Calculations on the ligand transfer F* + SiHCl(CH3)2 → H* + SiFCl(CH3)2, which hands H to a top Al atom (originally bonded to 2 O and 2 F) on amorphous Al2O3 with 7.2 F per nm² (1.11 nm² cell) with r2SCAN+rVV10 (remark: one patch of a glass that a learned potential made; the surface is metastable, as it has a lower form) yield a TS Bader partial charge on the reacting Al atom of 2.59 e, a TS Bader partial charge on the reacting F atom of -0.89 e, a TS Bader partial charge on the reacting Si atom of 2.95 e and a TS Bader partial charge on the reacting H atom of -0.77 e.